Na2PtS2 [Cmc21] | HSE06 hybrid DFT | computed smallest direct gap 2.805 eV
Y2CF2, (11-20)-cut slab, approximately 7 Å thick, indexed in the ordered unit cell, with Bi on the outermost Y sites | HSE06 hybrid DFT | computed smallest direct gap 1.533 eV
Cu2SnCl6 [R-3, No. 148], 2D slab, 2-layer slab | HSE06+D3 | computed smallest direct gap 2.388 eV
orthorhombic-I hafnium oxide [Pbca, No. 61], (0 1 0) surface plane, slab thickness = 15.0 Å | r2SCAN+SOC | computed smallest direct gap 4.394 eV; vs experiment: bulk HfO2 (phase not stated): smallest direct gap = 5.9 eV
lithium cadmium borate [P-1, No. 2], (1 1 0) surface plane, slab thickness = 4.4 Å | r2SCAN meta-GGA | computed smallest direct gap 2.837 eV
Rb2AgRhCl6 [P-3m1, No. 164] | HSE06 hybrid DFT | computed smallest direct gap 3.215 eV
RbICl [P-1, No. 2] | DFT-LDA | computed smallest direct gap 1.805 eV
RhNbO4 [P2/c, No. 13], (0 0 1) surface plane, slab thickness = 12.8 Å | v2-sregTM | computed smallest direct gap 0.790 eV